DFT results

Q: What does r2SCAN+rVV10 give for an isolated Al adatom on Ir(111) under 3% biaxial tensile strain (remark: the program warned about an electronic state)?
A: The nearest-neighbour distance to Ir at the saddle point for the most facile hop is 2.36 angstrom, the adatom z coordinate at the saddle point of the easiest hop, with the clean surface's topmost atom at z = 0 is 1.79 angstrom, the Bader charge at the transition state of the lowest-barrier hop is 1.41 e and the abs(ms) of the adatom from Hirshfeld partitioning, saddle point of the lowest-barrier hop is 0.00 μ_B.